Simulation summary

[RPBE] interstitial C segregated to the (114)[1-10] STGB of C11b-structured WSi2, one solute atom per 0.82 nm² (remark: not checked against measurements): ground-state-site segregation energy from an interstitial site in bulk WSi2 (negative if energetically favourable) = -2.64 eV